Relaxed structures from a DFT study of Mn substituting for Al at the Σ5 (210)[001] symmetric tilt grain boundary in CsCl-type RuAl

They can include metastable forms and reference structures, such as a clean host or a free molecule. Learned potentials proposed many of the starting structures, and made any amorphous part.

A periodic cell (Al101MnRu102, net moment 2.4 μB), relaxed in r2SCAN with the first 36 atoms held:
204
Lattice="8.9491 0 0 0 13.3405 0 0 0 23.1187" pbc="T T T"
Al 1.492 8.792 0.239
Al 4.475 8.792 0.239
Al 7.458 8.792 0.239
Ru 0 10.866 0.193
Ru 2.983 10.866 0.193
Ru 5.966 10.866 0.193
Al 1.492 2.019 0.323
Al 4.475 2.019 0.323
Al 7.458 2.019 0.323
Ru 0 4.009 0.529
Ru 2.983 4.009 0.529
Ru 5.966 4.009 0.529
Al 1.492 5.805 1.626
Al 4.475 5.805 1.626
Al 7.458 5.805 1.626
Al 1.492 12.457 1.63
Al 4.475 12.457 1.63
Al 7.458 12.457 1.63
Ru 0 7.885 1.984
Ru 2.983 7.885 1.984
Ru 5.966 7.885 1.984
Al 1.492 3.628 21.249
Al 4.475 3.628 21.249
Al 7.458 3.628 21.249
Ru 0 8.159 21.508
Ru 2.983 8.159 21.508
Ru 5.966 8.159 21.508
Ru 0 1.497 21.608
Ru 2.983 1.497 21.608
Ru 5.966 1.497 21.608
Al 1.492 12.789 22.153
Al 4.475 12.789 22.153
Al 7.458 12.789 22.153
Ru 1.492 6.187 22.344
Ru 4.475 6.187 22.344
Ru 7.458 6.187 22.344
Ru 0 1.17 2.054
Ru 2.983 1.17 2.054
Ru 5.966 1.17 2.054
Al 1.492 3.222 2.715
Al 4.475 3.221 2.716
Al 7.458 3.222 2.715
Al 1.492 9.866 2.733
Al 4.475 9.865 2.733
Al 7.458 9.865 2.733
Ru 0 5.171 3.467
Ru 2.983 5.171 3.467
Ru 5.966 5.171 3.468
Ru 0 11.804 3.462
Ru 2.983 11.804 3.462
Ru 5.966 11.804 3.462
Al 1.492 0.5 4.096
Al 4.474 0.5 4.096
Al 7.458 0.5 4.097
Al 1.492 7.208 4.058
Al 4.475 7.207 4.059
Al 7.458 7.207 4.059
Ru 0.001 2.499 4.71
Ru 2.983 2.499 4.711
Ru 5.967 2.497 4.71
Ru 0 9.179 4.718
Ru 2.983 9.179 4.718
Ru 5.967 9.178 4.719
Al 1.492 4.468 5.455
Al 4.475 4.468 5.455
Al 7.458 4.468 5.455
Al 1.492 11.123 5.517
Al 4.477 11.123 5.517
Al 7.456 11.123 5.517
Ru 0 6.517 6.053
Ru 2.983 6.516 6.053
Ru 5.966 6.515 6.055
Ru 0.001 13.146 6.081
Ru 2.983 13.146 6.08
Ru 5.967 13.146 6.08
Al 1.492 1.83 6.706
Al 4.474 1.83 6.705
Al 7.459 1.83 6.705
Al 1.491 8.511 6.695
Al 4.475 8.508 6.694
Al 7.457 8.508 6.694
Ru 0.001 3.809 7.446
Ru 2.982 3.809 7.446
Ru 5.966 3.808 7.445
Ru 2.987 10.418 7.539
Ru 5.966 10.412 7.549
Ru 8.945 10.418 7.539
Al 1.492 5.834 7.968
Al 4.473 5.83 7.971
Al 7.46 5.831 7.971
Al 1.492 12.494 8.043
Al 4.475 12.496 8.04
Al 7.458 12.496 8.041
Ru 0.001 1.18 8.733
Ru 2.983 1.18 8.732
Ru 5.966 1.18 8.73
Ru 2.987 7.805 8.787
Ru 5.966 7.8 8.799
Ru 8.945 7.806 8.788
Al 1.492 3.099 9.476
Al 4.471 3.098 9.468
Al 7.461 3.098 9.468
Al 1.492 9.753 9.631
Al 4.476 9.731 9.673
Al 7.457 9.731 9.673
Ru 0.009 5.201 9.964
Ru 2.976 5.2 9.964
Ru 5.966 5.191 9.957
Ru 2.989 11.852 10.056
Ru 5.966 11.853 10.053
Ru 8.944 11.853 10.057
Al 1.492 0.56 10.597
Al 4.476 0.564 10.597
Al 7.457 0.564 10.597
Ru 1.493 7.214 10.769
Ru 4.479 7.171 10.774
Ru 7.451 7.17 10.774
Ru 0.002 2.484 11.771
Ru 2.981 2.484 11.771
Ru 5.966 2.481 11.769
Al 1.492 4.577 11.82
Al 4.471 4.555 11.808
Al 7.462 4.554 11.808
Al 1.492 11.321 11.877
Al 4.478 11.319 11.887
Al 7.454 11.319 11.887
Ru 0.022 9.307 12.069
Ru 2.961 9.306 12.068
Ru 5.966 9.329 12.093
Mn 1.491 7.476 13.138
Al 1.491 0.866 13.192
Al 4.474 0.864 13.191
Al 7.457 0.864 13.191
Al 4.471 7.519 13.177
Al 7.462 7.519 13.177
Ru 2.991 5.431 13.587
Ru 5.966 5.447 13.553
Ru 8.941 5.431 13.586
Ru 0.001 12.157 13.612
Ru 2.982 12.157 13.612
Ru 5.966 12.156 13.619
Al 1.492 3.45 14.292
Al 4.49 3.446 14.293
Al 7.442 3.446 14.294
Al 1.491 10.107 14.258
Al 4.477 10.107 14.276
Al 7.455 10.107 14.276
Ru 2.983 1.524 15.025
Ru 5.966 1.517 15.028
Ru 8.948 1.524 15.025
Ru 0.02 8.15 15.007
Ru 2.963 8.15 15.007
Ru 5.966 8.162 15.017
Al 1.492 6.118 15.627
Al 4.485 6.129 15.631
Al 7.448 6.129 15.631
Al 1.491 12.831 15.659
Al 4.47 12.828 15.66
Al 7.462 12.828 15.66
Ru 2.986 4.154 16.28
Ru 5.966 4.155 16.284
Ru 8.947 4.154 16.28
Ru 0.001 10.825 16.26
Ru 2.982 10.826 16.26
Ru 5.966 10.838 16.268
Al 1.492 8.871 17.015
Al 4.483 8.873 17.015
Al 7.449 8.873 17.016
Al 1.492 2.217 17.083
Al 4.474 2.217 17.085
Al 7.459 2.218 17.084
Ru 0 0.192 17.64
Ru 2.983 0.192 17.639
Ru 5.966 0.195 17.64
Ru 0 6.832 17.603
Ru 2.984 6.832 17.604
Ru 5.966 6.825 17.619
Al 1.492 4.837 18.26
Al 4.473 4.836 18.261
Al 7.461 4.837 18.26
Al 1.492 11.511 18.256
Al 4.474 11.512 18.259
Al 7.459 11.512 18.259
Ru 0 9.538 18.998
Ru 2.984 9.538 18.998
Ru 5.966 9.539 19.004
Ru 0.001 2.936 19.113
Ru 2.983 2.935 19.113
Ru 5.967 2.937 19.114
Al 1.492 7.513 19.524
Al 4.472 7.513 19.528
Al 7.46 7.513 19.528
Al 1.492 0.852 19.598
Al 4.475 0.853 19.598
Al 7.458 0.853 19.598
Ru 0.001 12.169 20.286
Ru 2.983 12.169 20.286
Ru 5.966 12.169 20.287
Ru 5.966 5.549 20.364
Ru 0.001 5.55 20.362
Ru 2.983 5.55 20.361
Al 1.492 10.254 21.02
Al 4.474 10.255 21.023
Al 7.459 10.255 21.023

A slab (Al101MnRu102, net moment 0.5 μB), relaxed in r2SCAN with the first 36 atoms held:
204
Lattice="8.9491 0 0 0 13.3405 0 0 0 34.93" pbc="T T F"
Al 1.495 3.651 14.6
Al 4.478 3.651 14.6
Al 7.461 3.651 14.6
Ru 0.003 8.196 14.879
Ru 2.986 8.196 14.879
Ru 5.969 8.196 14.879
Ru 0.003 1.522 14.97
Ru 2.986 1.522 14.97
Ru 5.969 1.522 14.97
Al 1.495 12.817 15.51
Al 4.478 12.817 15.51
Al 7.461 12.817 15.51
Ru 1.495 6.225 15.707
Ru 4.478 6.225 15.707
Ru 7.461 6.225 15.707
Ru 0.003 10.901 16.637
Ru 2.986 10.901 16.637
Ru 5.969 10.901 16.637
Al 1.495 8.833 16.731
Al 4.478 8.833 16.731
Al 7.461 8.833 16.731
Al 1.495 2.046 16.805
Al 4.478 2.046 16.805
Al 7.461 2.046 16.805
Ru 0.003 4.036 16.999
Ru 2.986 4.036 16.999
Ru 5.969 4.036 16.999
Al 1.495 5.83 18.106
Al 4.478 5.83 18.106
Al 7.461 5.83 18.106
Al 1.495 12.474 18.094
Al 4.478 12.474 18.094
Al 7.461 12.474 18.094
Ru 0.003 7.904 18.471
Ru 2.986 7.904 18.471
Ru 5.969 7.904 18.471
Al 1.494 0.699 6.54
Al 4.478 0.699 6.54
Al 7.461 0.699 6.54
Al 1.495 7.336 6.501
Al 4.478 7.336 6.501
Al 7.461 7.336 6.501
Ru 0.003 5.449 7.019
Ru 2.986 5.449 7.019
Ru 5.969 5.449 7.019
Ru 0.003 12.149 7.021
Ru 2.986 12.149 7.021
Ru 5.969 12.149 7.021
Al 1.495 3.527 7.737
Al 4.478 3.527 7.737
Al 7.461 3.527 7.737
Al 1.495 10.203 7.706
Al 4.478 10.203 7.706
Al 7.461 10.203 7.706
Ru 0.003 1.567 8.327
Ru 2.986 1.567 8.327
Ru 5.969 1.567 8.327
Ru 0.003 8.224 8.272
Ru 2.986 8.224 8.272
Ru 5.969 8.224 8.272
Al 1.495 6.177 9.001
Al 4.478 6.177 9.001
Al 7.461 6.177 9.001
Al 1.495 12.86 9.025
Al 4.478 12.86 9.025
Al 7.461 12.86 9.025
Ru 0.003 4.186 9.704
Ru 2.986 4.186 9.704
Ru 5.969 4.186 9.704
Ru 0.003 10.868 9.674
Ru 2.986 10.868 9.674
Ru 5.969 10.868 9.674
Al 1.495 8.878 10.322
Al 4.478 8.878 10.322
Al 7.461 8.878 10.322
Al 1.495 2.233 10.421
Al 4.478 2.233 10.421
Al 7.461 2.233 10.421
Ru 0.003 0.225 10.999
Ru 2.987 0.225 11
Ru 5.97 0.225 10.999
Ru 0.004 6.862 10.974
Ru 2.987 6.862 10.974
Ru 5.97 6.862 10.974
Al 4.478 4.878 11.65
Al 1.495 11.549 11.64
Al 4.478 11.549 11.64
Al 7.461 11.549 11.64
Al 1.495 4.877 11.65
Al 7.461 4.878 11.65
Ru 0.004 9.561 12.336
Ru 2.986 9.561 12.336
Ru 5.97 9.561 12.336
Ru 0.004 2.963 12.469
Ru 2.987 2.963 12.468
Ru 5.97 2.963 12.468
Al 1.495 7.555 12.891
Al 4.478 7.555 12.891
Al 7.461 7.555 12.891
Al 1.495 0.892 12.957
Al 4.478 0.892 12.957
Al 7.461 0.892 12.957
Ru 0.003 12.207 13.644
Ru 2.986 12.207 13.644
Ru 5.969 12.207 13.645
Ru 0.004 5.592 13.73
Ru 2.986 5.592 13.73
Ru 5.97 5.592 13.73
Al 1.495 10.282 14.361
Al 4.478 10.282 14.361
Al 7.461 10.282 14.361
Ru 0.004 1.186 18.534
Ru 2.986 1.187 18.534
Ru 5.969 1.186 18.533
Al 1.495 3.237 19.2
Al 4.478 3.239 19.197
Al 7.461 3.239 19.197
Al 1.495 9.863 19.255
Al 4.476 9.862 19.257
Al 7.462 9.862 19.258
Ru 0.004 5.19 19.942
Ru 2.987 5.19 19.941
Ru 5.97 5.191 19.939
Ru 0.004 11.815 19.92
Ru 2.986 11.815 19.92
Ru 5.97 11.813 19.918
Al 1.495 0.504 20.579
Al 4.477 0.503 20.579
Al 7.462 0.503 20.579
Al 1.495 7.208 20.564
Al 4.478 7.209 20.565
Al 7.461 7.209 20.565
Ru 0.001 2.507 21.192
Ru 2.988 2.508 21.192
Ru 5.97 2.503 21.188
Ru 0.008 9.165 21.232
Ru 2.983 9.166 21.232
Ru 5.969 9.167 21.23
Al 1.495 4.486 21.909
Al 4.484 4.49 21.905
Al 7.455 4.49 21.905
Al 1.495 11.146 21.947
Al 4.477 11.141 21.945
Al 7.462 11.141 21.945
Ru 0.007 6.506 22.576
Ru 2.984 6.506 22.575
Ru 5.969 6.516 22.579
Ru 0.002 13.149 22.573
Ru 2.988 13.149 22.573
Ru 5.97 13.144 22.564
Al 1.496 1.825 23.178
Al 4.478 1.825 23.181
Al 7.461 1.825 23.181
Al 1.497 8.487 23.244
Al 4.466 8.49 23.226
Al 7.471 8.492 23.22
Ru 0.017 3.812 23.891
Ru 2.974 3.813 23.892
Ru 5.968 3.819 23.882
Ru 5.97 10.44 23.938
Ru 0.005 10.451 23.942
Ru 2.986 10.451 23.944
Al 1.496 5.83 24.52
Al 4.471 5.827 24.503
Al 7.467 5.825 24.5
Al 1.496 12.46 24.567
Al 4.488 12.45 24.566
Al 7.451 12.451 24.566
Ru 0.018 1.128 25.176
Ru 2.976 1.127 25.177
Ru 5.968 1.12 25.163
Ru 3.002 7.787 25.393
Ru 5.975 7.797 25.355
Ru 8.933 7.791 25.383
Al 4.463 3.07 25.829
Al 7.473 3.064 25.826
Mn 1.499 3.078 25.858
Al 1.495 9.856 25.925
Al 4.478 9.869 25.922
Al 7.463 9.877 25.921
Ru 2.997 5.139 26.491
Ru 5.973 5.09 26.455
Ru 8.94 5.121 26.479
Ru 0.009 11.917 26.657
Ru 2.985 11.913 26.658
Ru 5.969 11.908 26.66
Al 1.497 0.576 27.204
Al 4.488 0.566 27.179
Al 7.452 0.565 27.176
Ru 1.466 7.083 27.343
Ru 4.587 7.084 27.344
Ru 7.384 7.083 27.337
Ru 2.999 2.544 27.848
Ru 8.941 2.542 27.846
Ru 5.971 2.555 27.839
Ru 3.003 9.088 27.878
Ru 8.927 9.114 27.884
Ru 5.98 9.158 27.898
Al 1.492 4.468 28.375
Al 4.49 4.485 28.381
Al 7.454 4.484 28.379
Al 1.498 11.022 28.416
Al 4.465 11.056 28.425
Al 7.473 11.076 28.429

A slab (Al101MnRu102, net moment 3.9 μB), relaxed in r2SCAN with the first 36 atoms held:
204
Lattice="8.9491 0 0 0 13.3405 0 0 0 34.93" pbc="T T F"
Al 1.495 3.651 14.6
Al 4.478 3.651 14.6
Al 7.461 3.651 14.6
Ru 0.003 8.196 14.879
Ru 2.986 8.196 14.879
Ru 5.969 8.196 14.879
Ru 0.003 1.522 14.97
Ru 2.986 1.522 14.97
Ru 5.969 1.522 14.97
Al 1.495 12.817 15.51
Al 4.478 12.817 15.51
Al 7.461 12.817 15.51
Ru 1.495 6.225 15.707
Ru 4.478 6.225 15.707
Ru 7.461 6.225 15.707
Ru 0.003 10.901 16.637
Ru 2.986 10.901 16.637
Ru 5.969 10.901 16.637
Al 1.495 8.833 16.731
Al 4.478 8.833 16.731
Al 7.461 8.833 16.731
Al 1.495 2.046 16.805
Al 4.478 2.046 16.805
Al 7.461 2.046 16.805
Ru 0.003 4.036 16.999
Ru 2.986 4.036 16.999
Ru 5.969 4.036 16.999
Al 1.495 5.83 18.106
Al 4.478 5.83 18.106
Al 7.461 5.83 18.106
Al 1.495 12.474 18.094
Al 4.478 12.474 18.094
Al 7.461 12.474 18.094
Ru 0.003 7.904 18.471
Ru 2.986 7.904 18.471
Ru 5.969 7.904 18.471
Al 1.494 0.697 6.549
Al 4.485 0.705 6.536
Al 7.455 0.705 6.535
Al 1.495 7.345 6.509
Al 4.474 7.339 6.503
Al 7.465 7.338 6.503
Ru 0.009 5.451 7.019
Ru 2.98 5.452 7.019
Ru 5.969 5.457 7.016
Ru 2.995 12.148 7.025
Ru 8.943 12.148 7.025
Ru 5.969 12.155 7.021
Al 1.496 3.518 7.728
Al 4.481 3.535 7.728
Al 7.457 3.536 7.728
Al 1.494 10.213 7.69
Al 4.491 10.205 7.712
Al 7.449 10.205 7.711
Ru 2.991 1.563 8.338
Ru 5.97 1.572 8.328
Ru 8.948 1.563 8.338
Ru 0.002 8.236 8.28
Ru 2.987 8.236 8.28
Ru 5.97 8.219 8.273
Al 1.495 6.179 9.003
Al 4.474 6.176 9.002
Al 7.464 6.175 9.002
Mn 1.494 12.84 9.004
Al 4.477 12.857 9.021
Al 7.462 12.857 9.021
Ru 0.004 4.181 9.697
Ru 2.986 4.181 9.698
Ru 5.969 4.185 9.702
Ru 0.01 10.871 9.675
Ru 2.98 10.871 9.675
Ru 5.969 10.863 9.687
Al 1.495 8.874 10.325
Al 4.492 8.858 10.328
Al 7.447 8.859 10.328
Al 1.495 2.225 10.416
Al 4.479 2.232 10.423
Al 7.46 2.232 10.423
Ru 0.01 0.218 10.994
Ru 2.98 0.218 10.993
Ru 5.97 0.224 10.999
Ru 0.004 6.858 10.975
Ru 2.986 6.858 10.975
Ru 5.97 6.85 10.979
Al 1.495 4.872 11.648
Al 4.473 4.871 11.649
Al 7.466 4.871 11.649
Al 4.48 11.549 11.645
Al 7.459 11.548 11.645
Al 1.495 11.551 11.643
Ru 0.003 9.563 12.33
Ru 2.988 9.563 12.33
Ru 5.969 9.558 12.341
Ru 0.004 2.954 12.466
Ru 2.987 2.954 12.466
Ru 5.97 2.963 12.467
Al 1.495 7.557 12.89
Al 4.477 7.553 12.892
Al 7.462 7.554 12.892
Al 1.495 0.891 12.959
Al 4.484 0.894 12.964
Al 7.454 0.895 12.965
Ru 0.003 12.21 13.642
Ru 2.987 12.209 13.642
Ru 5.97 12.207 13.646
Ru 0.004 5.591 13.729
Ru 2.986 5.591 13.729
Ru 5.969 5.591 13.73
Al 1.495 10.282 14.36
Al 4.476 10.283 14.36
Al 7.463 10.283 14.359
Ru 0.003 1.187 18.533
Ru 2.986 1.187 18.533
Ru 5.969 1.187 18.533
Al 1.495 3.24 19.198
Al 4.478 3.24 19.198
Al 7.461 3.24 19.198
Al 1.495 9.862 19.256
Al 4.478 9.863 19.254
Al 7.46 9.863 19.254
Ru 0.004 5.191 19.944
Ru 2.987 5.191 19.944
Ru 5.97 5.19 19.943
Ru 0.004 11.814 19.919
Ru 2.987 11.814 19.919
Ru 5.97 11.814 19.918
Al 1.495 0.504 20.577
Al 4.478 0.504 20.577
Al 7.461 0.504 20.577
Al 1.495 7.21 20.563
Al 4.478 7.21 20.562
Al 7.461 7.21 20.562
Ru 0.003 2.505 21.189
Ru 2.986 2.505 21.189
Ru 5.969 2.506 21.188
Ru 0.001 9.169 21.229
Ru 2.989 9.169 21.229
Ru 5.97 9.168 21.23
Al 1.495 4.488 21.914
Al 4.479 4.487 21.914
Al 7.46 4.487 21.914
Al 1.495 11.144 21.946
Al 4.479 11.145 21.946
Al 7.461 11.144 21.946
Ru 0.002 6.516 22.576
Ru 2.988 6.517 22.575
Ru 5.97 6.516 22.574
Ru 0.004 13.147 22.566
Ru 2.986 13.147 22.566
Ru 5.97 13.147 22.566
Al 1.495 1.827 23.182
Al 4.48 1.827 23.182
Al 7.46 1.827 23.181
Al 1.494 8.498 23.22
Al 4.483 8.495 23.231
Al 7.457 8.495 23.233
Ru 0.001 3.82 23.885
Ru 2.988 3.819 23.885
Ru 5.97 3.822 23.887
Ru 0.003 10.452 23.942
Ru 2.987 10.452 23.942
Ru 5.97 10.454 23.944
Al 1.495 5.826 24.502
Al 4.482 5.83 24.509
Al 7.457 5.832 24.511
Al 1.495 12.466 24.57
Al 4.479 12.463 24.569
Al 7.461 12.463 24.568
Ru 0 1.121 25.17
Ru 2.99 1.12 25.17
Ru 5.971 1.118 25.172
Ru 0.015 7.796 25.365
Ru 2.978 7.797 25.36
Ru 5.968 7.791 25.382
Al 1.494 3.06 25.828
Al 4.489 3.07 25.834
Al 7.452 3.073 25.835
Al 1.496 9.877 25.922
Al 4.478 9.863 25.924
Al 7.463 9.86 25.925
Ru 0.009 5.106 26.473
Ru 2.983 5.1 26.471
Ru 5.969 5.136 26.498
Ru 0.001 11.91 26.662
Ru 2.992 11.911 26.662
Ru 5.972 11.903 26.664
Al 1.495 0.567 27.178
Al 4.483 0.569 27.185
Al 7.459 0.569 27.184
Ru 1.508 7.078 27.326
Ru 4.413 7.084 27.333
Ru 7.514 7.084 27.336
Ru 0.004 2.545 27.849
Ru 2.987 2.545 27.847
Ru 5.971 2.547 27.859
Ru 0.023 9.13 27.889
Ru 2.973 9.136 27.89
Ru 5.967 9.09 27.879
Al 1.496 4.474 28.375
Al 4.473 4.477 28.381
Al 7.468 4.478 28.381
Al 4.486 11.04 28.426
Al 7.457 11.034 28.425
Al 1.494 11.072 28.432

A slab (Al101MnRu102, net moment 1.3 μB), relaxed in r2SCAN with the first 36 atoms held:
204
Lattice="8.9491 0 0 0 13.3405 0 0 0 34.93" pbc="T T F"
Al 1.495 3.651 14.6
Al 4.478 3.651 14.6
Al 7.461 3.651 14.6
Ru 0.003 8.196 14.879
Ru 2.986 8.196 14.879
Ru 5.969 8.196 14.879
Ru 0.003 1.522 14.97
Ru 2.986 1.522 14.97
Ru 5.969 1.522 14.97
Al 1.495 12.817 15.51
Al 4.478 12.817 15.51
Al 7.461 12.817 15.51
Ru 1.495 6.225 15.707
Ru 4.478 6.225 15.707
Ru 7.461 6.225 15.707
Ru 0.003 10.901 16.637
Ru 2.986 10.901 16.637
Ru 5.969 10.901 16.637
Al 1.495 8.833 16.731
Al 4.478 8.833 16.731
Al 7.461 8.833 16.731
Al 1.495 2.046 16.805
Al 4.478 2.046 16.805
Al 7.461 2.046 16.805
Ru 0.003 4.036 16.999
Ru 2.986 4.036 16.999
Ru 5.969 4.036 16.999
Al 1.495 5.83 18.106
Al 4.478 5.83 18.106
Al 7.461 5.83 18.106
Al 1.495 12.474 18.094
Al 4.478 12.474 18.094
Al 7.461 12.474 18.094
Ru 0.003 7.904 18.471
Ru 2.986 7.904 18.471
Ru 5.969 7.904 18.471
Al 1.495 0.699 6.54
Al 4.478 0.699 6.54
Al 7.461 0.699 6.54
Al 1.495 7.336 6.501
Al 4.478 7.336 6.501
Al 7.461 7.336 6.501
Ru 0.003 5.449 7.019
Ru 2.986 5.449 7.019
Ru 5.969 5.449 7.019
Ru 0.003 12.149 7.021
Ru 2.986 12.149 7.021
Ru 5.969 12.149 7.021
Al 1.495 3.527 7.737
Al 4.478 3.527 7.737
Al 7.461 3.527 7.737
Al 1.495 10.203 7.707
Al 4.478 10.203 7.707
Al 7.461 10.203 7.707
Ru 0.003 1.567 8.327
Ru 2.986 1.567 8.327
Ru 5.969 1.567 8.327
Ru 0.003 8.224 8.272
Ru 2.986 8.224 8.272
Ru 5.969 8.224 8.272
Al 1.495 6.177 9.001
Al 4.478 6.177 9.002
Al 7.461 6.177 9.002
Al 1.495 12.86 9.025
Al 4.478 12.86 9.025
Al 7.461 12.86 9.025
Ru 0.003 4.186 9.704
Ru 2.986 4.186 9.704
Ru 5.969 4.186 9.704
Ru 0.003 10.868 9.675
Ru 2.986 10.868 9.675
Ru 5.969 10.868 9.675
Al 1.495 8.877 10.322
Al 4.478 8.878 10.322
Al 7.461 8.878 10.322
Al 1.495 2.233 10.421
Al 4.478 2.233 10.421
Al 7.461 2.233 10.421
Ru 0.004 0.225 11
Ru 2.987 0.225 11
Ru 5.97 0.225 11
Ru 0.004 6.862 10.974
Ru 2.987 6.862 10.974
Ru 5.97 6.862 10.974
Al 1.495 4.877 11.65
Al 4.478 4.878 11.65
Al 7.461 4.878 11.65
Al 1.495 11.549 11.641
Al 4.478 11.549 11.641
Al 7.461 11.549 11.641
Ru 0.004 9.561 12.336
Ru 2.986 9.561 12.336
Ru 5.97 9.561 12.336
Ru 0.004 2.963 12.469
Ru 2.987 2.963 12.469
Ru 5.97 2.963 12.469
Al 1.495 7.555 12.891
Al 4.478 7.555 12.891
Al 7.461 7.555 12.891
Al 1.495 0.892 12.957
Al 4.478 0.892 12.957
Al 7.461 0.892 12.957
Ru 0.003 12.207 13.645
Ru 2.986 12.207 13.645
Ru 5.969 12.207 13.645
Ru 0.004 5.592 13.729
Ru 2.986 5.592 13.729
Ru 5.97 5.592 13.729
Al 1.495 10.282 14.362
Al 4.478 10.282 14.361
Al 7.461 10.282 14.361
Ru 0.004 1.187 18.534
Ru 2.986 1.187 18.534
Ru 5.969 1.187 18.534
Al 1.495 3.24 19.197
Al 4.478 3.24 19.199
Al 7.461 3.24 19.199
Al 1.495 9.859 19.259
Al 4.478 9.86 19.257
Al 7.461 9.86 19.257
Ru 0.004 5.191 19.945
Ru 2.986 5.19 19.945
Ru 5.97 5.191 19.944
Ru 0.004 11.812 19.915
Ru 2.986 11.812 19.916
Ru 5.97 11.813 19.912
Al 1.495 0.498 20.581
Al 4.478 0.5 20.579
Al 7.461 0.5 20.579
Al 1.495 7.21 20.564
Al 4.477 7.21 20.562
Al 7.462 7.21 20.562
Ru 0.004 2.5 21.188
Ru 2.986 2.5 21.188
Ru 5.97 2.503 21.189
Ru 0.003 9.17 21.238
Ru 2.987 9.169 21.238
Ru 5.97 9.164 21.231
Al 1.495 4.484 21.914
Al 4.478 4.484 21.914
Al 7.462 4.484 21.914
Al 1.495 11.144 21.939
Al 4.488 11.148 21.931
Al 7.452 11.147 21.931
Ru 0.002 6.514 22.574
Ru 2.988 6.514 22.574
Ru 5.97 6.512 22.575
Ru 0.001 13.138 22.569
Ru 2.988 13.139 22.569
Ru 5.97 13.148 22.567
Al 1.495 1.821 23.185
Al 4.475 1.824 23.183
Al 7.464 1.824 23.183
Al 1.496 8.488 23.234
Al 4.48 8.49 23.233
Al 7.459 8.49 23.232
Ru 0.004 3.816 23.886
Ru 2.986 3.816 23.886
Ru 5.969 3.819 23.886
Ru 5.97 10.449 23.936
Ru 0.01 10.451 23.946
Ru 2.98 10.451 23.945
Al 1.496 5.826 24.501
Al 4.478 5.824 24.506
Al 7.461 5.824 24.506
Al 1.496 12.465 24.568
Al 4.485 12.462 24.567
Al 7.455 12.463 24.567
Ru -0.001 1.113 25.178
Ru 2.991 1.113 25.178
Ru 5.969 1.121 25.172
Ru 0.017 7.802 25.374
Ru 2.973 7.801 25.375
Ru 5.971 7.782 25.382
Al 1.496 3.061 25.829
Al 4.479 3.071 25.832
Al 7.46 3.07 25.832
Mn 1.496 9.888 25.936
Al 4.479 9.858 25.918
Al 7.461 9.859 25.918
Ru 0.011 5.116 26.475
Ru 2.979 5.118 26.477
Ru 5.97 5.122 26.486
Ru 0.004 11.892 26.642
Ru 2.989 11.892 26.643
Ru 5.971 11.906 26.665
Al 1.496 0.557 27.19
Al 4.489 0.578 27.192
Al 7.451 0.578 27.191
Ru 4.456 7.079 27.346
Ru 7.489 7.078 27.345
Ru 1.49 7.077 27.352
Ru 0.005 2.547 27.848
Ru 2.985 2.547 27.849
Ru 5.97 2.56 27.855
Ru 0.008 9.143 27.872
Ru 2.983 9.141 27.872
Ru 5.972 9.097 27.878
Al 1.495 4.471 28.385
Al 4.469 4.484 28.381
Al 7.471 4.484 28.381
Al 4.488 11.045 28.43
Al 7.453 11.047 28.431
Al 1.496 11.065 28.434
